Within PBEsol+DMFT, CoCuAl2 (Imm2) is found to have a largest persistent d-electron local moment in the paramagnet of 0.176 Bohr magnetons, a largest instantaneous d-electron local moment of 1.337 Bohr magnetons and a quasi-particle mass in units of the bare band mass of 1.322.
NiZnGa (Pmmm, no. 47) was studied in PBEsol+DMFT, where its largest persistent d-electron local moment in the paramagnet equals 0.022 Bohr magnetons, its largest instantaneous d-electron local moment equals 0.941 Bohr magnetons and its quasi-particle mass in units of the bare band mass equals 1.123.
Within r2SCAN-L, Ta₂VMo₃ (P4/mmm, no. 123) is found to have a mean atomic volume of 16 A^3/atom.
BaCoIrO6 (P312) was studied in PBEsol+SOC, where its DOS near E_F (about ±0.4 eV) equals 0.535 states/eV per atom.
Within r2SCAN meta-GGA, CsRbSbF₅ (Amm2, no. 38) (biaxially strained by +0.8% in the (100) plane) is found to have a longest center-to-vertex distance in the Rb coordination polyhedron of 3.465 Å and a relative change in the (100) interplanar spacing of -0.671 %.
Within HSE06 hybrid DFT, K4Au4Se2TeS (Imm2) is found to have a calculated minimum vertical band gap of 2.980 eV.
Within DFT (PBEsol), ZnNi₂Sb (Fm-3m, no. 225) (fixed MgNi₂Sb cell) is found to have a DOS near E_F (about ±0.2 eV) of 0.387 states/eV per atom, a mean magnitude of the group velocity on the Fermi surface of 6.335 10⁵ m/s and a largest on-site spin moment of 0.000 Bohr magnetons.
Within DFT (PBEsol), Ca₂Pt₂Sn (Immm, no. 71) is found to have a mean atomic volume of 22 A^3/atom.
Within mTASK, CaRhO₆I (P312, no. 149) is found to have a calculated band-gap energy of 2.7 eV.
MgLu₂Zn (Fm-3m, no. 225) was studied in optB86b-vdW, where its ΔE_f equals -0.1 eV atom⁻¹.
Zn3S2Se (I-4m2) (-1% biaxial strain in the (100) plane) was studied in Stillinger-Weber (force field), where its strain energy per atom equals 1.648 meV/atom and its average in-plane stress (tensile positive) equals -1.288 GPa.
Cd₃ZnSe₄ (Cm, no. 8) was studied in MACE-MPA-0 (machine-learned potential), where its mean atomic volume equals 29 A^3/atom.